[r2SCAN+rVV10 on rescaled r2SCAN geometries] Hf in P63/mmc, N trapped at a vacancy, N next to 5 Hf (remark: not checked against measurements; a site further from the vacancy may bind it more): Eb of interstitial N to the vacancy (no ZPE, Eb > 0 for attraction) = -0.52 eV, Eb(N–vacancy) for interstitial N (positive = bound, incl. r²SCAN ZPE) = -0.51 eV
[RPBE on rescaled r2SCAN geometries] TiAl in P4/mmm, N trapped at a vacancy of Ti, N next to 2 Al and 3 Ti (remark: not checked against measurements; run without spin, though r2SCAN would give the crystal moments; a site further from the vacancy may bind it more): Eb of interstitial N to the vacancy (no ZPE, Eb > 0 for attraction) = 0.02 eV, Eb(N–vacancy) for interstitial N (positive = bound, incl. r²SCAN ZPE) = 0.02 eV
[r2SCAN+rVV10 on rescaled r2SCAN geometries] tantalum monocarbide (TaC) in #225, one N atom captured by the Ta monovacancy, N coordinated to 5 Ta, host C in off-lattice positions (remark: not checked against measurements): Eb of interstitial N to the vacancy (no ZPE, Eb > 0 for attraction) = 2.79 eV, Eb(N–vacancy) for interstitial N (positive = bound, incl. r²SCAN ZPE) = 2.84 eV
[r2SCAN meta-GGA] IrAl intermetallic in #221, one N atom captured by the Al monovacancy, N coordinated by 3 Al and 2 Ir (remark: not checked against measurements; the real crystal is probably full of vacancies, unlike this ideal one): Eb of interstitial N to the vacancy (no ZPE, Eb > 0 for attraction) = 0.18 eV, Eb of interstitial N to the vacancy (with ZPE, Eb > 0 for attraction) = 0.16 eV
[r2SCAN meta-GGA] Al3Sc in Pm-3m, N trapped at a vacancy of Al, N next to 3 Al and 2 Sc (remark: not checked against measurements): Eb of interstitial N to the vacancy (no ZPE, Eb > 0 for attraction) = 0.70 eV, Eb of interstitial N to the vacancy (with ZPE, Eb > 0 for attraction) = 0.69 eV